An S atom (in SH; bonded to H, and to 2 Ga of the surface) of reacted H2S (split into SH (on Ga) and H (on O)) on beta-Ga<sub>2</sub>O<sub>3</sub> (010) (clean surface) (adsorbate coverage of 0.73 per nm²) was studied in HSE06 ΔSCF on r2SCAN+rVV10 geometries (remark: not checked against measurements; the surface is metastable, as it has a lower form; other products may be lower), where its core-level S 2p3/2 binding-energy shift (relative to S bonded to 2 H in gaseous H2S) equals -1.20 eV.
An S atom (bonded to 2 O, and to Mo of the surface) of intact adsorbed SO2 on bare Mo(110) surface (adsorbate coverage of 0.89 per nm²) was studied in PBEsol ΔSCF on r2SCAN+rVV10 geometries (remark: not checked against measurements; at best metastable, as a reacted form is lower), where its core-level S 2p3/2 binding-energy shift (relative to S bonded to 2 O in gaseous SO2, after adding the adsorbate-free surface's work function) equals -5.58 eV.
An S atom (bonded to H and C, and to Zr of the surface; donating an H bond to O) of intact adsorbed BuSH on hydroxylated monoclinic ZrO<sub>2</sub>(-111) surface (4.5 bridging OH/nm²) (adsorbate coverage of 0.75 per nm²) was studied in r2SCAN ΔSCF on r2SCAN+rVV10 geometries (remark: not checked against measurements; at best metastable, as a reacted form is lower; a bond of the surface opens), where its core-level S 2p3/2 binding-energy shift (relative to S bonded to H and C in gaseous BuSH) equals -1.48 eV, its initial-state part of the S 2p3/2 shift (relative to S bonded to H and C in gaseous BuSH) equals 0.22 eV and its final-state (screening) part of the S 2p3/2 shift (relative to S bonded to H and C in gaseous BuSH) equals -1.70 eV.